Crystal; Space group; System; Theory; Remark; Result
B2 MnNi; Pm-3m; interstitial B; r2SCAN; -; "volume that one added B atom takes up 6.8 Å³; change of the cell's net moment with one B atom added -4.93 μB"
cubic MgSi₂₃ (magnesium silicide); #223; B in an interstitial position (Bᵢ); r2SCAN; with one Si atom pushed out of its site; volume that one added B atom takes up -3.2 Å³
fluorite-type CoSi₂; #225; B in an interstitial position (Bᵢ); r2SCAN; with one Co atom pushed out of its site; volume that one added B atom takes up 4.9 Å³